| formula | case | theory | remark | result |
|---|---|---|---|---|
| C on O's site with added F near the interface of amorphous SiO2 on amorphous InGaZnO4 | 5.4 Å into the amorphous InGaZnO4 from interface 1 | HSE06 hybrid DFT | one site in one model; includes a wider rearrangement of the stack; a lower state of another sort isn't counted; an unsure charge correction; not checked against measurements | E_bind of F (isolated-atom reference, positive = stable against loss of the atom), EF at the amorphous InGaZnO4 VBM 3.38 eV; energy gain on capture of a free F atom (positive if bound), Fermi level at the centre of the a-InGaZnO4 gap 4.69 eV |
| near-interfacial V_O defect with one F atom added, a-HfO2 on a-Al2O3 | at a depth of 0.1 Å in amorphous Al2O3 from interface 1 | HISS | one site in one model; includes a wider rearrangement of the stack; not checked against measurements | binding energy of F relative to a free F atom (positive if bound), Fermi level at the CBM of amorphous HfO2 4.70 eV |